DFT results

Within harmonic transition-state theory on optB88-vdW//rev-vdW-DF2, the elementary step SiH2I2* → SiHI2* + H* at the Co/Si-terminated (100) surface of CoSi (remark: the same calculation in rev-vdW-DF2 missed its lab check on barriers; an adsorbate has partly split; it probably has a faster way to split; an earlier saddle may be higher) is found to have a decadic logarithm of the forward rate coefficient in s⁻¹ at 200 °C of 7.2, a decadic logarithm of the forward rate coefficient in s⁻¹ at 300 °C of 8.2 and a decadic logarithm of the forward rate coefficient in s⁻¹ at 400 °C of 9.0.
the reaction CH2CHCHCH2* + O* → CH2CHCCH2* + OH* on Ir(211) was studied in harmonic transition-state theory on RPBE//rev-vdW-DF2, where its log10 of the forward reaction rate per site in s⁻¹ at unit coverages and 200 °C equals -9.7, its log10 of the forward reaction rate per site in s⁻¹ at unit coverages and 300 °C equals -5.8, its log10 of the forward reaction rate per site in s⁻¹ at unit coverages and 400 °C equals -3.0 and its common logarithm of the rate constant of the back reaction in s⁻¹ per site, at 300 °C and unit coverages equals 0.1.
Within harmonic transition-state theory on r2SCAN+rVV10//rev-vdW-DF2, SiH3I_ads → SiH2I_ads + H_ads on silicon-terminated Mo3Si(110) (remark: the same calculation in rev-vdW-DF2 missed its lab check on barriers; it probably has a faster way to split) is found to have a decadic logarithm of the forward rate coefficient in s⁻¹ at 200 °C of 9.1, a decadic logarithm of the forward rate coefficient in s⁻¹ at 300 °C of 10.0, a decadic logarithm of the forward rate coefficient in s⁻¹ at 400 °C of 10.6 and a log10 of the reactive sticking coefficient at 300 °C of 0.0.
the reaction Mo(N(CH3)2)* → Mo(CH3NCH2)* + H* on Mo(110) was studied in harmonic transition-state theory on rev-vdW-DF2 (remark: this method missed its lab check on barriers), where its decadic logarithm of the forward rate coefficient in s⁻¹ at 200 °C equals 6.9, its decadic logarithm of the forward rate coefficient in s⁻¹ at 300 °C equals 7.9, its decadic logarithm of the forward rate coefficient in s⁻¹ at 400 °C equals 8.7 and its common logarithm of the rate constant of the back reaction in s⁻¹ per site, at 300 °C and unit coverages equals 0.4.
Within harmonic transition-state theory on r2SCAN+rVV10//rev-vdW-DF2, the elementary step CH3CCH2* + O* → CH3CCH* + OH* on W(110) (remark: the same calculation in rev-vdW-DF2 missed its lab check on barriers; a lower path, on which other bonds change too, may exist) is found to have a log10 of the forward reaction rate per site in s⁻¹ at unit coverages and 200 °C of -1.1, a log10 of the forward reaction rate per site in s⁻¹ at unit coverages and 300 °C of 1.4, a log10 of the forward reaction rate per site in s⁻¹ at unit coverages and 400 °C of 3.2 and a common logarithm of the rate constant of the back reaction in s⁻¹ per site, at 300 °C and unit coverages of 0.1.
SiH2 transfer from adsorbed cyclo[CH(SiH2)CHCHCHCH] to the Si-terminated PtSi(011) surface (indexed with b < a < c) to leave adsorbed Cp was studied in harmonic transition-state theory on r2SCAN+rVV10//rev-vdW-DF2 (remark: the same calculation in rev-vdW-DF2 missed its lab check on barriers; a much lower path may exist), where its decadic logarithm of the forward rate coefficient in s⁻¹ at 200 °C equals 0.2, its decadic logarithm of the forward rate coefficient in s⁻¹ at 300 °C equals 2.6, its decadic logarithm of the forward rate coefficient in s⁻¹ at 400 °C equals 4.4 and its common logarithm of the rate constant of the back reaction in s⁻¹ per site, at 300 °C and unit coverages equals 6.1.
the decomposition AlBr2I* → AlBrI* + Br* over Al-terminated γ-TiAl(110) was studied in harmonic transition-state theory on rev-vdW-DF2 (remark: this method missed its lab check on barriers), where its decadic logarithm of the forward rate coefficient in s⁻¹ at 200 °C equals 11.8, its decadic logarithm of the forward rate coefficient in s⁻¹ at 300 °C equals 11.9, its decadic logarithm of the forward rate coefficient in s⁻¹ at 400 °C equals 12.0, its common logarithm of the rate constant of the back reaction in s⁻¹ per site, at 300 °C and unit coverages equals 11.8 and its log10 of the reactive sticking coefficient at 300 °C equals 0.0.
Within harmonic transition-state theory on r2SCAN+rVV10//rev-vdW-DF2, the elementary step CH3NCH2* → CH3NCH* + H* at the Al/Ir-terminated (110) surface of IrAl (remark: the same calculation in rev-vdW-DF2 missed its lab check on barriers; the saddle has no imaginary mode on a rigid slab) is found to have a decadic logarithm of the forward rate coefficient in s⁻¹ at 200 °C of 9.6, a decadic logarithm of the forward rate coefficient in s⁻¹ at 300 °C of 10.2, a decadic logarithm of the forward rate coefficient in s⁻¹ at 400 °C of 10.7, a common logarithm of the rate constant of the back reaction in s⁻¹ per site, at 300 °C and unit coverages of 4.1 and a log10 of the reactive sticking coefficient at 300 °C of 0.0.
Within harmonic transition-state theory on RPBE//rev-vdW-DF2, the reaction CH2C(CH)CH2O* + O* → CH2C(C)CH2O* + OH* on Ru(10-15) is found to have a log10 of the forward reaction rate per site in s⁻¹ at unit coverages and 200 °C of 0.4, a log10 of the forward reaction rate per site in s⁻¹ at unit coverages and 300 °C of 2.6, a log10 of the forward reaction rate per site in s⁻¹ at unit coverages and 400 °C of 4.2 and a common logarithm of the rate constant of the back reaction in s⁻¹ per site, at 300 °C and unit coverages of -2.3.
the reaction CH3CHNCH3* → CH3CNCH3* + H* on Si-terminated IrSi(011) (axes b < a < c) was studied in harmonic transition-state theory on optB88-vdW//rev-vdW-DF2 (remark: the same calculation in rev-vdW-DF2 missed its lab check on barriers), where its decadic logarithm of the forward rate coefficient in s⁻¹ at 200 °C equals 8.7, its decadic logarithm of the forward rate coefficient in s⁻¹ at 300 °C equals 9.3, its decadic logarithm of the forward rate coefficient in s⁻¹ at 400 °C equals 9.7, its common logarithm of the rate constant of the back reaction in s⁻¹ per site, at 300 °C and unit coverages equals 6.6 and its log10 of the reactive sticking coefficient at 300 °C equals 0.0.
Within harmonic transition-state theory on RPBE//rev-vdW-DF2, the elementary step CH3N* → CH3* + N* at the Al/Co-terminated (110) surface of CoAl is found to have a decadic logarithm of the forward rate coefficient in s⁻¹ at 200 °C of -4.4, a decadic logarithm of the forward rate coefficient in s⁻¹ at 300 °C of -1.2, a decadic logarithm of the forward rate coefficient in s⁻¹ at 400 °C of 1.0 and a common logarithm of the rate constant of the back reaction in s⁻¹ per site, at 300 °C and unit coverages of -0.3.
Within harmonic transition-state theory on rev-vdW-DF2, the reaction MoCl4* → MoCl3* + Cl* on Si-terminated hexagonal MoSi2(10-11) (remark: this method missed its lab check on barriers; the surface itself rearranges; the barrier may be too low, as DFT didn't follow the whole path) is found to have a decadic logarithm of the forward rate coefficient in s⁻¹ at 200 °C of 11.7, a decadic logarithm of the forward rate coefficient in s⁻¹ at 300 °C of 11.8, a decadic logarithm of the forward rate coefficient in s⁻¹ at 400 °C of 11.9, a common logarithm of the rate constant of the back reaction in s⁻¹ per site, at 300 °C and unit coverages of 2.9 and a log10 of the reactive sticking coefficient at 300 °C of 0.0.
HCl* dissociation to Cl* and H* on the Ni/Si-terminated NiSi(111) surface was studied in harmonic transition-state theory on RPBE//rev-vdW-DF2, where its decadic logarithm of the forward rate coefficient in s⁻¹ at 200 °C equals 10.7, its decadic logarithm of the forward rate coefficient in s⁻¹ at 300 °C equals 10.9, its decadic logarithm of the forward rate coefficient in s⁻¹ at 400 °C equals 11.0, its common logarithm of the rate constant of the back reaction in s⁻¹ per site, at 300 °C and unit coverages equals -3.7 and its log10 of the reactive sticking coefficient at 300 °C equals -3.8.
Within harmonic transition-state theory on optB88-vdW//rev-vdW-DF2, c-[C(CHCH)CHCHCHCH]* + O* → c-[C(CHC)CHCHCHCH]* + OH* on Ni(111) (remark: the same calculation in rev-vdW-DF2 missed its lab check on barriers) is found to have a log10 of the forward reaction rate per site in s⁻¹ at unit coverages and 200 °C of 0.4, a log10 of the forward reaction rate per site in s⁻¹ at unit coverages and 300 °C of 2.7, a log10 of the forward reaction rate per site in s⁻¹ at unit coverages and 400 °C of 4.3 and a common logarithm of the rate constant of the back reaction in s⁻¹ per site, at 300 °C and unit coverages of 4.1.
the surface reaction SiF3* → SiF2* + F* on the Ni-terminated δ-Ni2Si(100) surface (axes b < a < c) was studied in harmonic transition-state theory on r2SCAN+rVV10//rev-vdW-DF2 (remark: the same calculation in rev-vdW-DF2 missed its lab check on barriers), where its decadic logarithm of the forward rate coefficient in s⁻¹ at 200 °C equals 1.9, its decadic logarithm of the forward rate coefficient in s⁻¹ at 300 °C equals 3.8, its decadic logarithm of the forward rate coefficient in s⁻¹ at 400 °C equals 5.2 and its common logarithm of the rate constant of the back reaction in s⁻¹ per site, at 300 °C and unit coverages equals 9.1.
Within harmonic transition-state theory on RPBE//rev-vdW-DF2, CHC_ads → C2_ads + H_ads on aluminum-terminated Al3Ti(110) is found to have a decadic logarithm of the forward rate coefficient in s⁻¹ at 200 °C of 3.0, a decadic logarithm of the forward rate coefficient in s⁻¹ at 300 °C of 4.8, a decadic logarithm of the forward rate coefficient in s⁻¹ at 400 °C of 6.1 and a common logarithm of the rate constant of the back reaction in s⁻¹ per site, at 300 °C and unit coverages of 8.3.
Within harmonic transition-state theory on RPBE//rev-vdW-DF2, the reaction Al(CH3)2Cl* → Al(CH3)2* + Cl* on Al-terminated θ-CuAl2(001) precovered with 2.2 acac per nm² (1.83 nm² cell, acac: acetylacetonate) (remark: the surface itself rearranges; the layer has a lower arrangement that the search missed; the saddle has no imaginary mode on a rigid slab; may be too fast, as any rise to the separated fragments isn't counted; the reactant is unbound in this method, so this means little) is found to have a decadic logarithm of the forward rate coefficient in s⁻¹ at 200 °C of 1.9, a decadic logarithm of the forward rate coefficient in s⁻¹ at 300 °C of 3.7 and a decadic logarithm of the forward rate coefficient in s⁻¹ at 400 °C of 5.0.
the reaction Ni(CH2CHCH2)(Cp)* + H* → Ni(Cp)* + CH3CHCH2* on Si-terminated NiSi2(111) was studied in harmonic transition-state theory on rev-vdW-DF2 (remark: this method missed its lab check on barriers; only an estimate, as no saddle converged), where its log10 of the forward reaction rate per site in s⁻¹ at unit coverages and 200 °C equals -1.2, its log10 of the forward reaction rate per site in s⁻¹ at unit coverages and 300 °C equals 1.4, its log10 of the forward reaction rate per site in s⁻¹ at unit coverages and 400 °C equals 3.2 and its common logarithm of the rate constant of the back reaction in s⁻¹ per site, at 300 °C and unit coverages equals -9.9.
Within harmonic transition-state theory on rev-vdW-DF2, the splitting of surface-bound CH2C(CH2)NH2 into surface-bound CH2C(CH)NH2 and one hydrogen adatom on the (001) face of beta-Mo2N terminated by molybdenum and nitrogen (remark: this method missed its lab check on barriers; the program warned about an electronic state) is found to have a decadic logarithm of the forward rate coefficient in s⁻¹ at 200 °C of 8.4, a decadic logarithm of the forward rate coefficient in s⁻¹ at 300 °C of 9.2, a decadic logarithm of the forward rate coefficient in s⁻¹ at 400 °C of 9.7 and a common logarithm of the rate constant of the back reaction in s⁻¹ per site, at 300 °C and unit coverages of 6.1.
the reaction SiHI2* → SiI2* + H* on Ru/Si-terminated CsCl-type RuSi(110) was studied in harmonic transition-state theory on RPBE//rev-vdW-DF2, where its decadic logarithm of the forward rate coefficient in s⁻¹ at 200 °C equals 8.0, its decadic logarithm of the forward rate coefficient in s⁻¹ at 300 °C equals 9.1, its decadic logarithm of the forward rate coefficient in s⁻¹ at 400 °C equals 9.9 and its common logarithm of the rate constant of the back reaction in s⁻¹ per site, at 300 °C and unit coverages equals 13.1.
Within harmonic transition-state theory on rev-vdW-DF2, the decomposition of adsorbed Al(acac)(N(CH3)2)2 to adsorbed Al(N(CH3)2)2 and adsorbed acetylacetonate on the Al/Sc-terminated (111) surface of Al3Sc (acac: acetylacetonate) (remark: this method missed its lab check on barriers; DFT didn't follow the whole path) is found to have a decadic logarithm of the forward rate coefficient in s⁻¹ at 200 °C of 4.5, a decadic logarithm of the forward rate coefficient in s⁻¹ at 300 °C of 6.0, a decadic logarithm of the forward rate coefficient in s⁻¹ at 400 °C of 7.1, a common logarithm of the rate constant of the back reaction in s⁻¹ per site, at 300 °C and unit coverages of 4.4 and a log10 of the reactive sticking coefficient at 300 °C of 0.0.
Within harmonic transition-state theory on r2SCAN+rVV10//rev-vdW-DF2, the reaction Rh(CH3C(O)CHC(CH2)O)(CO)2* → Rh(CO)2* + CH3C(O)CHC(CH2)O* on Rh(211) (remark: the same calculation in rev-vdW-DF2 missed its lab check on barriers; an earlier saddle may be higher; the slab's lower magnetic state isn't used) is found to have a decadic logarithm of the forward rate coefficient in s⁻¹ at 200 °C of 5.0, a decadic logarithm of the forward rate coefficient in s⁻¹ at 300 °C of 6.2, a decadic logarithm of the forward rate coefficient in s⁻¹ at 400 °C of 7.1 and a common logarithm of the rate constant of the back reaction in s⁻¹ per site, at 300 °C and unit coverages of 4.5.
the elementary step SiCl3* + * → SiCl2* + Cl* on Cu(111) was studied in harmonic transition-state theory on RPBE//rev-vdW-DF2, where its decadic logarithm of the forward rate coefficient in s⁻¹ at 200 °C equals 9.0, its decadic logarithm of the forward rate coefficient in s⁻¹ at 300 °C equals 9.7, its decadic logarithm of the forward rate coefficient in s⁻¹ at 400 °C equals 10.2 and its common logarithm of the rate constant of the back reaction in s⁻¹ per site, at 300 °C and unit coverages equals 9.9.
Within harmonic transition-state theory on rev-vdW-DF2, the elementary step CH2C(O)CHCO* + * → CHC(O)CHCO* + H* on Co(0001) (remark: this method missed its lab check on barriers) is found to have a decadic logarithm of the forward rate coefficient in s⁻¹ at 200 °C of 6.2, a decadic logarithm of the forward rate coefficient in s⁻¹ at 300 °C of 7.4, a decadic logarithm of the forward rate coefficient in s⁻¹ at 400 °C of 8.3 and a common logarithm of the rate constant of the back reaction in s⁻¹ per site, at 300 °C and unit coverages of 9.1.